First-principles data

DFT-LDA gives Sc2 Se1 Te2 (I-4m2) (remark: without LO-TO splitting) a highest zone-center phonon of 299 cm-1.
r2SCAN meta-GGA gives Mg1 S2 Se2 Zn3 (P3m1) (uniaxially strained by -2.25% along [0001]) a calculated band gap of 2.23 eV.
DFT-LDA predicts that Cs2PbCuBr6 (Fm-3m) (remark: doubtful) has a density of states within about 0.2 eV of the Fermi level of 0.228 states/eV per atom.
Experiment gives HgSe (F-43m) a band gap of 0.0 eV (zero-gap material). PBE0 predicts that tiemannite (HgSe) has a calculated smallest direct gap of 0.660 eV.